| Compound | Space group | System | Functional | WF [eV] |
|---|---|---|---|---|
| (110) Fe2NiPt surface | Pmmm, orthorhombic | 8.5 Å thick film | PBEsol | 5.12 |
| (010) NbW2 surface | Fmmm, orthorhombic | 11.4 Å thick film | PBE | 4.66 |